DFT results

Tb6PuO12 (R-3)
functional: r2SCAN
shortest Pu–O bond length: 2.07 Å
shortest Tb–O bond length: 2.23 Å

ScSe (P-6m2)
functional: r2SCAN
shortest Sc–Se bond length: 2.77 Å

SrMg2Au2 (P4/mmm)
functional: r2SCAN
shortest Mg–Au bond length: 2.80 Å
shortest Sr–Au bond length: 3.36 Å

Sr2Au6GaSi (R-3m, No. 166)
functional: r2SCAN
shortest Au–Si bond length: 2.42 Å
shortest Au–Ga bond length: 2.54 Å
shortest Sr–Au bond length: 3.46 Å

MnTiSe3 (P21/m, No. 11)
functional: r2SCAN+rVV10
shortest Ti–Se bond length: 2.37 Å
shortest Mn–Se bond length: 2.56 Å

Y3Mg3Zn2Al (P-62m, No. 189)
functional: r2SCAN
shortest Mg–Zn bond length: 2.83 Å
shortest Mg–Al bond length: 2.86 Å
shortest Y–Al bond length: 3.12 Å

Sc8CuTe3 (Pm, No. 6)
functional: r2SCAN
shortest Sc–Cu bond length: 2.73 Å
shortest Sc–Te bond length: 2.85 Å

Cs2Ce2Se3S (P3m1, No. 156)
functional: r2SCAN+rVV10
shortest Ce–S bond length: 2.90 Å
shortest Ce–Se bond length: 2.99 Å
shortest Cs–S bond length: 3.54 Å
shortest Cs–Se bond length: 3.59 Å

MoCoAs (Pnma, No. 62)
functional: r2SCAN
shortest Co–As bond length: 2.30 Å
shortest Mo–As bond length: 2.50 Å

RbNa2InBr6 (R3, No. 146)
functional: r2SCAN+rVV10
shortest In–Br bond length: 2.70 Å
shortest Na–Br bond length: 2.87 Å
shortest Rb–Br bond length: 3.26 Å

Sr2AlSnTe5 (Cmc21, No. 36)
functional: r2SCAN+rVV10
shortest Al–Te bond length: 2.58 Å
shortest Sn–Te bond length: 2.88 Å
shortest Sr–Te bond length: 3.32 Å

La2IrPdC (P4/mmm, No. 123)
functional: r2SCAN
shortest Ir–C bond length: 1.92 Å
shortest La–C bond length: 2.67 Å
shortest La–Pd bond length: 3.29 Å

CsRbFeCl4 (P-1)
functional: r2SCAN+U+rVV10
shortest Fe–Cl bond length: 2.29 Å
shortest Rb–Cl bond length: 3.25 Å
shortest Cs–Cl bond length: 3.45 Å

Y4Ru3Au (P4/mmm, No. 123)
functional: r2SCAN
shortest Y–Ru bond length: 2.90 Å
shortest Y–Au bond length: 3.09 Å

KTlTiF6 (P312, No. 149)
functional: r2SCAN
shortest Ti–F bond length: 1.88 Å
shortest K–F bond length: 2.60 Å
shortest Tl–F bond length: 2.82 Å

RbEuCl3 (R3c, No. 161)
functional: r2SCAN+rVV10
shortest Eu–Cl bond length: 2.82 Å
shortest Rb–Cl bond length: 3.25 Å